compound & space group & case & method & remark & surface energy [J/m2] \\
\hline
Ba$_{2}$IrGa & #59 & (001) facet & r²SCAN & - & 0.30 \\
B$_{4}$AsP$_{3}$ & #121 & (211) facet & r²SCAN & - & 1.97 \\
K$_{2}$Na$_{3}$(N$_{3}$)$_{5}$ & #12 & (001) facet & r2SCAN+rVV10 & - & 0.59 \\
CsTaB$_{6}$O$_{12}$ & #148 & (0001) facet & r2SCAN+rVV10 & - & 0.43 \\
BeZnGa6As8 & F-43m & (110) surface & r²SCAN & - & 0.75 \\
ScAu$_{2}$Ga & #225 & (100) facet & r2SCAN+rVV10 & - & 1.63 \\
ThIr & Cmcm & (111) surface & PBE & - & 1.13 \\
DyCoSi$_{3}$ & #187 & (11$\bar{2}$0) facet, no spin & r²SCAN & - & 1.64 \\
HfSi2 & Cmmm & (110) surface & r²SCAN & - & 1.41 \\
ZrIr$_{3}$Pt$_{2}$Al$_{2}$ & #123 & (100) facet & r²SCAN & - & 2.47 \\
VCr & #129 & (110) facet, no spin & PBE & - & 2.87 \\
GaZrTe & P4/nmm & (001) surface & r2SCAN+rVV10 & - & 0.46 \\
Ba$_{2}$Sr$_{2}$Cu$_{15}$ & #166 & (0001) facet & PBE & - & 0.24 \\
CaYPd$_{2}$ & #225 & (111) facet & PBE & - & 0.94 \\
Ba$_{3}$PtO & #63 & (021) facet & r2SCAN+rVV10 & - & 0.41 \\
CrB-type YbSi & Cmcm & (131) surface & r2SCAN+rVV10 & - & 1.32 \\
CaRu$_{2}$Si$_{2}$ & #139 & (001) facet, another cut & r²SCAN & - & 1.34 \\
Ca$_{2}$PtAu & #225 & (331) facet & r²SCAN & - & 0.81 \\
La$_{2}$Ni$_{2}$Cd & #127 & (201) facet, no spin & r2SCAN+rVV10 & - & 1.08 \\
PdSnF$_{8}$ & #5 & (22$\bar{1}$) facet & rev-vdW-DF2 & - & 0.35 \\
Sr$_{2}$Pt$_{2}$In & #15 & (001) facet & r²SCAN & - & 0.93 \\
CaLuPd2 & Fm-3m & (111) surface & r²SCAN & - & 1.04 \\
CuHg$_{4}$Te$_{5}$ & #44 & (010) facet & PBE & - & 0.14 \\
Sr$_{2}$CuNiN$_{2}$ & #11 & (011) facet & r²SCAN & may be polar & 1.15 \\
SrAuIn & Pnma & (210) surface & r2SCAN+rVV10 & - & 0.84 \\
Cs2YbI2Br2 & I4/mmm & (211) surface & r2SCAN+rVV10 & - & 0.24 \\
BaNi4Ge & Cmmm & (010) surface, another cut, no spin & r²SCAN & - & 1.14 \\
LaAg2 & Imma & (010) surface & PBE & - & 0.82 \\
Sc$_{2}$OsZn & #225 & (111) facet & r2SCAN+rVV10 & - & 1.85 \\
CaThGe$_{3}$ & #71 & (001) facet & r²SCAN & - & 0.49 \\
Th2H(NH2)N2 & Cm & (11-2) surface & r2SCAN+rVV10 & perhaps lowered by a distortion & 0.55 \\
CeZrReOs$_{3}$ & #164 & (0001) facet, another cut & PBE & - & 1.96 \\